Computed values

DD-PBE0 on HSE06 geometries gives a pair made of N incorporated on the O sublattice and Zn incorporated on the Al sublattice in alpha-Al2O3 (charge -1, spin 1/2, about C1 symmetry, nucleus: Al with 5 O at 1.87 to 1.98 Å and 1 N at 1.88 Å, 1.88 Å from the atom with the most spin) (remark: the isotropic part lacks core polarization) an isotropic hyperfine parameter a for ²⁷Al of -28.1 MHz and a ²⁷Al anisotropic hyperfine constant b (A∥ = a + 2b) of 1.34 MHz.

r2SCAN on HSE06 geometries gives Cr incorporated on the Al sublattice in wurtzite AlN (charge -2, spin 5/2, about C3v symmetry, nucleus: Al with 4 N at 1.88 to 1.89 Å, 5.1 Å from the atom with the most spin) (remark: the isotropic part lacks core polarization) an isotropic hyperfine parameter a for ²⁷Al of 2.83 MHz and a ²⁷Al anisotropic hyperfine constant b (A∥ = a + 2b) of 0.28 MHz.